Simulation summary

Formula, Symmetry, System, Method, Result
tetragonal TiSc₄N₅, "I4/mmm, No. 139", -, r2SCAN, least plasma energy over polarisations 2.38 eV; ratio of the second-greatest to the greatest of the three principal plasma energies 1; share of sunlight that a flat surface absorbs 64 %; transmittance of daylight through a film 10 nm thick 63 %; plasmonic quality −ε1/ε2 at 633 nm 0.00; reflectance at 633 nm 20 %
KBaAg2Te4, I4mm, -, r2SCAN+rVV10, least plasma energy over polarisations 0.12 eV; ratio of the second-greatest to the greatest of the three principal plasma energies 1; share of sunlight that a flat surface absorbs 51 %; transmittance of daylight through a film 10 nm thick 87 %; plasmonic quality −ε1/ε2 at 633 nm 0.00; reflectance at 633 nm 45 %
orthorhombic Pd₂MgCa₂, "Immm, No. 71", "wavelength: 633, thickness: 10", PBEsol, least plasma energy over polarisations 4.40 eV; ratio of the second-greatest to the greatest of the three principal plasma energies 0.96; reflectance at 633 nm 62 %; plasmonic quality −ε1/ε2 at 633 nm 0.70; lightness L* 76; redness a* 9
tetragonal InZr₂Sc, "I4/mmm, No. 139", "wavelength: 555, thickness: 200", PBEsol, least plasma energy over polarisations 2.99 eV; ratio of the second-greatest to the greatest of the three principal plasma energies 1; reflectance at 555 nm 56 %; plasmonic quality −ε1/ε2 at 555 nm 0.17; lightness L* 80.6; redness a* 4
orthorhombic Ba₂NaO, "Cmme, No. 67", -, r2SCAN+rVV10, least plasma energy over polarisations 2.11 eV; ratio of the second-greatest to the greatest of the three principal plasma energies 0.90; share of sunlight that a flat surface absorbs 46 %; transmittance of daylight through a film 200 nm thick 0.00 %; plasmonic quality −ε1/ε2 at 555 nm 0.82; reflectance at 555 nm 45 %
orthorhombic IrCaO₃, "Pnma, No. 62", -, r2SCAN, least plasma energy over polarisations 1.68 eV; ratio of the second-greatest to the greatest of the three principal plasma energies 0.91; share of sunlight that a flat surface absorbs 68 %; transmittance of daylight through a film 10 nm thick 56 %; plasmonic quality −ε1/ε2 at 633 nm 0.00; reflectance at 633 nm 24 %
orthorhombic CrHfSi, "Pnma, No. 62", "wavelength: 555, thickness: 200", PBEsol, least plasma energy over polarisations 2.40 eV; ratio of the second-greatest to the greatest of the three principal plasma energies 0.85; reflectance at 555 nm 57 %; plasmonic quality −ε1/ε2 at 555 nm 0.03; lightness L* 79.8; redness a* -3
tetragonal Pr₂SbO₂, "I4/mmm, No. 139", "wavelength: 555, thickness: 200", PBEsol, least plasma energy over polarisations 0.26 eV; ratio of the second-greatest to the greatest of the three principal plasma energies 1; width of the clear window above the lowest plasmon 0.55 eV; reflectance at 555 nm 14 %; plasmonic quality −ε1/ε2 at 555 nm 0.00; lightness L* 45.6
monoclinic Sc₅GeTe₅, "C2/m, No. 12", -, r2SCAN+rVV10, least plasma energy over polarisations 2.35 eV; ratio of the second-greatest to the greatest of the three principal plasma energies 0.89; share of sunlight that a flat surface absorbs 63 %; transmittance of daylight through a film 10 nm thick 35 %; plasmonic quality −ε1/ε2 at 633 nm 0.00; reflectance at 633 nm 38 %
Hf7N8, P-1, "wavelength: 633, thickness: 10", r2SCAN, least plasma energy over polarisations 4.15 eV; ratio of the second-greatest to the greatest of the three principal plasma energies 0.87; width of the clear window above the lowest plasmon 0.00 eV; reflectance at 633 nm 71 %; plasmonic quality −ε1/ε2 at 633 nm 1.50; lightness L* 80
La4GeTe3, Cmmm, -, r2SCAN, least plasma energy over polarisations 3.08 eV; ratio of the second-greatest to the greatest of the three principal plasma energies 0.98; share of sunlight that a flat surface absorbs 64 %; transmittance of daylight through a film 10 nm thick 54 %; plasmonic quality −ε1/ε2 at 633 nm 0.00; reflectance at 633 nm 29 %
cubic Bi₁₂SbO₂₀, "I23, No. 197", -, r2SCAN, least plasma energy over polarisations 1.50 eV; ratio of the second-greatest to the greatest of the three principal plasma energies 1; share of sunlight that a flat surface absorbs 83 %; transmittance of daylight through a film 10 nm thick 91 %; plasmonic quality −ε1/ε2 at 633 nm 0.00; reflectance at 633 nm 14 %
Sc4Se3S, R-3m, -, r2SCAN, least plasma energy over polarisations 2.73 eV; ratio of the second-greatest to the greatest of the three principal plasma energies 1; share of sunlight that a flat surface absorbs 40 %; transmittance of daylight through a film 10 nm thick 70 %; plasmonic quality −ε1/ε2 at 633 nm 1.04; reflectance at 633 nm 60 %